Simulation summary

At the r²SCAN level, the (131) surface of Fe2Ir in Cmcm shows a WF of 4.9 eV. At the r²SCAN level, Ba3(AsO4)2 in R-3m shows a calculated minimum direct energy gap of 5.39 eV. According to r2SCAN+rVV10, ordered Cd0.75Zn0.25Te in P-43m has a shear modulus μ of 16 GPa and a Young's modulus E of 42 GPa. At the r²SCAN level, Zr2O in P-31m (spin-paired calculation) shows a crystal density of 6.91 g/cm^3, an atomization energy per atom of 6.73 eV per atom and an electronic DOS g(EF) of 0.332 per eV per atom. At the r2SCAN, against HSE06's band edges level, the point defect Na_Sr in cubic perovskite SrSiO3 shows an acceptor level above the VBM of 0.54 eV and a deepest defect level measured from the nearest band edge of 0.54 eV. At the HSE level, cubic BaSnO3 shows a calculated band-gap energy of 2.6 eV. As measured, it has a band gap of 3.1 eV (perovskite). At the r²SCAN level, the (21-30) face of FeCo3Ni3 in P63/m shows a WF of 4.7 eV. At the r2SCAN+rVV10 level, Y2ScN3 in P-3m1 shows a shear modulus μ of 137 GPa and a Young's modulus E of 329 GPa. At the r²SCAN level, the (11-26) face of Ta4V9 in R-3m shows a WF of 4.0 eV. At the the study of doping limits (r2SCAN, against HSE06's band edges) level, Zr3GeO8 in I-42m shows an n-type doping limit below the CBM of 1.30 eV and a p-type Fermi-level pinning energy above the valence-band maximum of 1.55 eV. At the r²SCAN level, the (10-12) face of Ta2Ni3Ge in P63/mmc shows a surface formation energy of 2.6 J m-2. According to r²SCAN, Fe3Ga3Si2 in P-1 has a formation energy from the elements of 0.0 eV per atom. According to r²SCAN, the (001) surface of LaMnCuP2 in I-4m2 has a WF of 1.6 eV. According to r²SCAN, the (013) face of Sc3AsS in Pnma (remark: on (013), O next to Sc, H to As and Sc) has a ΔE‡_diss(H2O*, r²SCAN) of 0.11 eV. At the r²SCAN level, the (001) face of CaLaGe2 in Amm2 shows a r2SCAN-calculated energy of nondissociative adsorption of N2 of -0.90 eV. At the r²SCAN level, ZnGeTeO6 in P312 shows a formation energy from the elements of -1.4 eV per atom.